Computed values

r2SCAN+U gives angelellite (Fe4O11As2) a mean Fe on-site force constant of 251 N/m, a mean As on-site force constant of 744 N/m and a mean O on-site force constant of 251 N/m.
DFT-r2SCAN predicts that TiCa6O8 in Fm-3m, no. 225 has a mean Ca on-site force constant of 154 N/m, a mean Ti on-site force constant of 306 N/m and a mean O on-site force constant of 150 N/m.
r2SCAN+rVV10 gives ZnSb2F12 in P-1 a mean Zn on-site force constant of 164 N/m, a mean Sb on-site force constant of 795 N/m and a mean F on-site force constant of 168 N/m.
r2SCAN+rVV10 predicts that ordered MoTe1.5Se0.5 in P3m1, no. 156 has a mean Mo on-site force constant of 282 N/m, a mean Te on-site force constant of 167 N/m and a mean Se on-site force constant of 163 N/m.
r2SCAN+rVV10 predicts that BiAuCa2 in Fm-3m, no. 225 has a mean Ca on-site force constant of 57 N/m, a mean Au on-site force constant of 13 N/m and a mean Bi on-site force constant of 76 N/m.
r2SCAN+U gives NiMg7O8 in P4/mmm, no. 123 a mean Mg on-site force constant of 191 N/m, a mean Ni on-site force constant of 209 N/m and a mean O on-site force constant of 199 N/m.
DFT-r2SCAN predicts that MoGd6O12 in R-3, no. 148 has a mean Gd on-site force constant of 227 N/m, a mean Mo on-site force constant of 451 N/m and a mean O on-site force constant of 171 N/m.
DFT-r2SCAN predicts that Co2LaAs2 in I4/mmm, no. 139 has a mean La on-site force constant of 98 N/m, a mean Co on-site force constant of 134 N/m and a mean As on-site force constant of 163 N/m.
r2SCAN+U gives tavorite LiFePO5H a mean Li on-site force constant of 58 N/m, a mean Fe on-site force constant of 267 N/m, a mean H on-site force constant of 259 N/m, a mean P on-site force constant of 990 N/m and a mean O on-site force constant of 349 N/m.
DFT-r2SCAN predicts that ordered Hf0.875Zr0.125O2 in I-4m2, no. 119 has a mean Hf on-site force constant of 340 N/m, a mean Zr on-site force constant of 332 N/m and a mean O on-site force constant of 230 N/m.
r2SCAN+rVV10 predicts that Ba(SCN)Cl·H2O in Pnma, no. 62 has a mean Ba on-site force constant of 83 N/m, a mean C on-site force constant of 761 N/m, a mean O on-site force constant of 564 N/m, a mean N on-site force constant of 591 N/m, a mean H on-site force constant of 275 N/m and a mean S on-site force constant of 220 N/m.
DFT-r2SCAN gives Pd2Ta in Immm, no. 71 a mean Ta on-site force constant of 170 N/m and a mean Pd on-site force constant of 149 N/m.
r2SCAN+rVV10 predicts that Bi2In2Te5 in P-3m1 has a mean Bi on-site force constant of 57 N/m, a mean In on-site force constant of 70 N/m and a mean Te on-site force constant of 66 N/m.
r2SCAN+U predicts that WO2F in C2/c, no. 15 has a mean W on-site force constant of 589 N/m, a mean O on-site force constant of 249 N/m and a mean F on-site force constant of 145 N/m.
DFT-r2SCAN predicts that Bi2MgPdO6 in P21/c has a mean Bi on-site force constant of 165 N/m, a mean Mg on-site force constant of 143 N/m, a mean Pd on-site force constant of 592 N/m and a mean O on-site force constant of 164 N/m.
r2SCAN+U gives Fe2VP3O12 in C2/c, no. 15 a mean Fe on-site force constant of 288 N/m, a mean V on-site force constant of 247 N/m, a mean P on-site force constant of 973 N/m and a mean O on-site force constant of 350 N/m.
DFT-r2SCAN gives ordered GeTe0.5S0.5 in P21/m, no. 11 a mean Ge on-site force constant of 70 N/m, a mean Te on-site force constant of 75 N/m and a mean S on-site force constant of 83 N/m.
DFT-r2SCAN predicts that CrP in Pnma has a mean Cr on-site force constant of 192 N/m and a mean P on-site force constant of 178 N/m.
r2SCAN+rVV10 predicts that MnBa2Te3 in Pnma, no. 62 has a mean Ba on-site force constant of 57 N/m, a mean Mn on-site force constant of 84 N/m and a mean Te on-site force constant of 72 N/m.
r2SCAN+rVV10 predicts that Ba2AuAs in Fm-3m has a mean Ba on-site force constant of 52 N/m, a mean Au on-site force constant of 27 N/m and a mean As on-site force constant of 54 N/m.
DFT-r2SCAN predicts that Cu2HgSiSeS3 in Cm has a mean Cu on-site force constant of 58 N/m, a mean Hg on-site force constant of 67 N/m, a mean Si on-site force constant of 257 N/m, a mean Se on-site force constant of 148 N/m and a mean S on-site force constant of 156 N/m.
DFT-r2SCAN gives Mn2GaCr3S8 in R-3m a mean Mn on-site force constant of 117 N/m, a mean Ga on-site force constant of 110 N/m, a mean Cr on-site force constant of 192 N/m and a mean S on-site force constant of 144 N/m.
DFT-r2SCAN gives MnAgSe2 in R3m, no. 160 a mean Ag on-site force constant of 43 N/m, a mean Mn on-site force constant of 101 N/m and a mean Se on-site force constant of 90 N/m.
DFT-r2SCAN gives AgTeO5N in Pbcn, no. 60 a mean Ag on-site force constant of 53 N/m, a mean N on-site force constant of 889 N/m, a mean Te on-site force constant of 385 N/m and a mean O on-site force constant of 297 N/m.